First-principles data

| Formula | Space group | Case | Functional | Result |
|---|---|---|---|---|
| Fe5Pt4Ni | Pmmm | +2.4% biaxial strain in the (001) plane | HSE06 | magnetic moment per atom 1.88 μB per atom |
| LaAlP2O6 | R-3m | - | LC-ωPBE | computed smallest valence-to-conduction band gap at the same k-point 9.753 eV |